Calculated properties

MS1 gives Al5Cu2Ni2Co (space group P4mm) a density of states within about 0.2 eV of the Fermi level of 0.282 states/eV per atom, a spin polarisation near the Fermi level of 0.69 % and a largest spin moment on one atom of 0.883 μB.

DFT-PBEsol gives GaAgCu4 (space group Cmmm) an energy of formation of 0.00 eV per atom.

LAK gives NbCrF6 (space group P4/mmm) (FM) a density of states within about 0.2 eV of the Fermi level of 0.330 states/eV per atom, a spin polarisation near the Fermi level of -36.55 % and a largest spin moment on one atom of 3.081 μB.

DFT-r2SCAN gives PdMo (space group Pmma) a volume of 15.0 Å³ per atom.

DFT-r2SCAN gives Pt2Zr3Mg (space group P4/mmm) an energy of formation of -0.67 eV per atom.

DFT-PBEsol predicts that GaNiRhLi (space group F-43m) has a lowest optical phonon at the zone centre (negative if imaginary) of 190.7 cm⁻¹.

DFT-r2SCAN predicts that Al2Pu (space group Cmmm) has a net moment of 0.00 μB per atom.

DFT-r2SCAN predicts that WMgCd2O6 (space group P21/c) (same cell size and shape as Ca2MgWO6) has a median energy of the optical transitions of 5.935 eV.

DFT-r2SCAN gives Co2Ca2SiN (space group Immm) ((010) in-plane biaxial strain of -1%) a lattice constant a of 3.694 Å, a lattice constant b of 6.047 Å, a lattice constant c of 8.712 Å, a density of 4.098 g/cm³, a mean distance to the nearest neighbour of 2.072 Å and a shortest distance from Si to its first shell of neighbours of 2.244 Å.

DFT-r2SCAN predicts that BaAg2Pd (space group Cmcm) (-1.6% biaxial strain in the (100) plane) has a volume of 24.4 Å³ per atom.

r2SCAN+rVV10 predicts that In2NiCu3Au2 (space group Amm2) (remark: doubtful: it includes the strain energy of another functional's geometry) has an energy of formation of -0.04 eV per atom.

DFT-PBEsol predicts that Na2WF6 (space group Immm) has an energy of formation of -2.47 eV per atom.

DFT-HSE06 predicts that CrCoTlO6 (space group P312) (remark: doubtful: it includes the strain energy of another functional's geometry) has an energy of formation of -0.94 eV per atom.

DFT-HSE06 predicts that Y2La4Si3Se3 (space group C2/m) has an energy of formation of -1.50 eV per atom.

PBEsol+SOC predicts that Zn3Pt2Ce (space group P6/mmm) (biaxially strained by -3% in the (0001) plane, cell otherwise fixed) has a calculated band gap of 0.00 eV.

DFT-HSE06 gives CoPSe (cobalt phosphoselenide) (space group P21/c) (biaxially strained by +2.4% in the (100) plane, cell otherwise fixed) a mean distance to the nearest neighbour of 2.261 Å, a shortest distance from Co to its first shell of neighbours of 2.227 Å and a longest distance from Co to its first shell of neighbours of 2.437 Å.

DFT-PBEsol gives Au5NiBi (space group P4/mmm) (remark: without LO-TO splitting) a top optical phonon of 165 cm⁻¹.

PBEsol+DMFT predicts that Ni7Fe2 (space group P-62m) has a largest lasting moment of a d shell in the paramagnet of 2.421 μB and a largest instantaneous moment of a d shell of 2.691 μB.

r2SCAN+D3(BJ) gives XeBr4 (space group I4/m) (at a pressure of 4 GPa) a volume of 30.2 Å³ per atom.

HSE03 predicts that In2S2Se (space group R-3m) has a calculated smallest direct gap of 1.294 eV.

DFT-HSE06 predicts that Al5Cu2Ni2Pt (space group P4mm) has a density of states within about 0.2 eV of the Fermi level of 0.207 states/eV per atom, a shear modulus (Hill average) of 62.16 GPa, a Young's modulus (Hill average) of 163.8 GPa, an elastic constant C11 of 197.7 GPa, an elastic constant C12 of 111.6 GPa and an elastic constant C13 of 137.8 GPa.

r2SCAN+rVV10 gives VZrSe4 (space group P2/m) a net moment of 0.19 μB per atom.

DFT-r2SCAN gives Mg4Zn3Se5Te2 (space group R3m) a density of states within about 0.4 eV of the Fermi level of 0.098 states/eV per atom.

DFT-r2SCAN gives Pb2SnSi13 (space group P-42m) (biaxially strained by +2.4% in the (001) plane, cell otherwise fixed) (remark: doubtful: the gap is so narrow that the bands may be crossed or inverted) a calculated band gap of 0.07 eV.